Calculated properties

Ga-on-Hf substitutional defect near the amorphous HfO2/amorphous InGaZn4O7 heterointerface, d = 6.1 Å from interface 1 into a-HfO2, local coordination 7 × O | r2SCAN (remark: one site in one model; a metastable level in HSE06; the same calculation in HSE06 missed its lab check) | (0/-1) charge transition level above the VBM of amorphous InGaZn4O7 0.42 eV
missing O atom with N added, near the boundary of amorphous Al2O3 on amorphous InGaZn4O7, 0.2 Å from interface 2 on the amorphous InGaZn4O7 side | r2SCAN (remark: one site in one model; the glass itself may hold the carrier; includes a wider rearrangement of the stack; the same calculation in HSE06 missed its lab check) | (+3/-1) charge transition level above the VBM of amorphous InGaZn4O7 0.67 eV